Task: estimate the PBE+D3 result for trigonal ordered Ga$_{0.5}$Al$_{0.5}$Sb [P3m1, trigonal] (at a pressure of 20 GPa).
Answer: volume 23.5 Å^3/atom

Q: What does PBE give for tetragonal LaSi$_{2}$TaO$_{8}$ [I-4m2, tetragonal]?
A: The volume is 12.1 Å^3/atom.

Q: What does PET-OMat-S (machine-learned potential) give for orthorhombic Y$_{2}$ScAsN$_{4}$ [Pmm2, orthorhombic]?
A: The volume is 15.6 Å^3/atom.

Q: What does PBEsol give for orthorhombic WRe$_{3}$B$_{8}$ [Imm2, orthorhombic] (ε$_{biax}$ = +2.4% in the (001) plane)?
A: The volume is 9.4 Å^3/atom.

Task: estimate the PET-OMat-S (machine-learned potential) result for monoclinic ordered NbAs$_{0.25}$P$_{0.75}$ [C2, monoclinic] (ε_[010] = +2.4%, uniaxial).
Answer: volume 16.8 Å^3/atom

Task: estimate the CHGNet 0.3.0 (machine-learned potential) result for orthorhombic Al$_{3}$PAs$_{2}$ [Imm2, orthorhombic] (at a pressure of 3 GPa).
Answer: volume 21.6 Å^3/atom

Task: estimate the GFN1-xTB (tight binding) result for monoclinic WSSe [Cm, monoclinic] (ε$_{biax}$ = -0.8% in the (100) plane).
Answer: volume 17.6 Å^3/atom

Q: What does EAM (force field) give for tetragonal TaMoCuAl$_{5}$ [P4/mmm, tetragonal] (ε$_{biax}$ = -1% in the (001) plane)?
A: The volume is 16.0 Å^3/atom.

Q: What does EAM (force field) give for monoclinic Fe$_{2}$CoCu [P2/m, monoclinic] (ε$_{biax}$ = +3.6% in the (001) plane)?
A: The volume is 12.1 Å^3/atom.

Q: What does GFN1-xTB (tight binding) give for rhombohedral IrCo$_{3}$Si$_{4}$ [R3, rhombohedral]?
A: The volume is 12.4 Å^3/atom.

Task: estimate the PET-OMAD-S+D3(BJ) (machine-learned potential) result for trigonal ordered Sn$_{0.5}$Si$_{0.5}$C [P3m1, trigonal] (12% unlike-species pairs, P3m1 ordering).
Answer: volume 12.8 Å^3/atom

Q: What does SevenNet-0 (machine-learned potential) give for monoclinic YScGa$_{2}$O$_{6}$ [P2$_{1}$/c, monoclinic] (ε$_{biax}$ = -2% in the (001) plane)?
A: The volume is 12.0 Å^3/atom.